Relaxed structures from a DFT study of a free-standing (001) film of 4 cation layers cut from antipolar orthorhombic (Pbca) Hf0.5Zr0.5O2; indexed on a 10.0 × 5.2 × 5.1 Å cell, Hf and Zr in alternate planes, bare

They can include metastable forms, forms that only their symmetry keeps from distorting, and reference structures, such as a clean host or a free molecule. Many lattices were held, and may come from another functional. Learned potentials proposed many of the starting structures, and made any amorphous part.

A film (8 Hf, 32 O and 8 Zr atoms), relaxed in r2SCAN+rVV10:
48
Lattice="5.238 0 0 0 10.0239 0 0 0 24.1" pbc="T T F"
O 4.43 6.715 7.012
O 4.554 9.641 7.086
O 1.456 4.56 7.267
O 4.01 2.489 7.366
Zr 3.486 8.167 7.861
Hf 0.35 5.779 8.314
Hf 4.884 1.056 8.407
Zr 2.683 3.501 8.365
O 1.862 7.08 8.739
O 1.419 2.032 8.942
O 4.037 4.777 9.348
O 3.599 9.709 9.439
O 4.33 7.279 9.558
O 0.968 9.77 9.568
O 3.899 2.223 10.05
O 1.384 4.723 10.003
Hf 2.332 0.908 10.588
Hf 2.69 6.263 10.572
Zr 5.077 8.754 10.848
Zr 5.042 3.71 11.101
O 1.014 7.11 11.447
O 1.209 2.258 11.695
O 3.665 5.033 11.919
O 3.93 0.111 11.978
O 3.735 7.55 12.121
O 1.325 9.755 12.126
O 0.95 4.713 12.729
O 4.096 2.708 12.872
Hf 5.178 6.413 13.209
Hf 0.204 1.188 13.268
Zr 2.842 8.937 13.475
Zr 2.56 3.85 13.665
O 1.586 7.262 14.01
O 1.409 2.368 14.42
O 4.012 0.371 14.532
O 3.955 5.205 14.489
O 1.397 9.866 14.656
O 4.057 7.782 14.798
O 1.426 4.956 15.488
Hf 2.495 6.674 15.839
O 3.579 2.893 15.895
Hf 2.527 1.136 15.951
Zr 4.806 4.407 16.152
Zr 5.218 9.283 16.225
O 1.156 7.722 16.766
O 0.843 0.923 16.938
O 3.464 9.733 16.98
O 3.813 5.738 17.088

A film (8 Hf, 32 O and 8 Zr atoms), relaxed in r2SCAN+rVV10:
48
Lattice="5.238 0 0 0 10.0239 0 0 0 24.2" pbc="T T F"
O 4.526 6.735 7.012
O 1.6 4.585 7.226
O 4.716 9.605 7.158
O 3.935 2.329 7.335
Zr 3.595 8.168 7.906
Hf 0.494 5.806 8.262
Zr 2.776 3.497 8.36
Hf 4.933 1.05 8.465
O 1.95 7.148 8.783
O 1.363 2.185 9.135
O 4.286 4.663 9.177
O 3.637 9.721 9.483
O 4.416 7.27 9.621
O 1.009 9.817 9.65
O 1.578 4.791 9.949
O 3.94 2.23 10.032
Hf 2.383 0.946 10.636
Hf 2.73 6.346 10.642
Zr 5.129 8.755 10.936
Zr 5.221 3.731 10.952
O 1.122 7.196 11.54
O 3.975 5.146 11.719
O 1.44 2.354 11.893
O 3.936 0.179 11.995
O 1.334 9.827 12.179
O 3.805 7.614 12.285
O 1.149 4.805 12.527
O 4.126 2.755 12.678
Hf 0.14 1.224 13.248
Hf 5.235 6.276 13.271
Zr 2.533 3.679 13.524
Zr 2.868 9.052 13.558
O 1.287 7.75 14.163
O 3.639 5.252 14.272
O 4.236 0.196 14.533
O 0.815 2.717 14.559
O 1.597 0.298 14.695
O 0.92 5.37 15.039
O 3.868 7.804 15.062
O 3.284 2.861 15.444
Hf 2.449 6.512 15.79
Zr 0.305 8.96 15.798
Zr 4.733 4.225 16.019
Hf 1.646 1.863 16.211
O 1.337 7.678 16.874
O 0.566 0.421 17.047
O 3.581 5.453 16.992
O 0.75 3.277 17.188
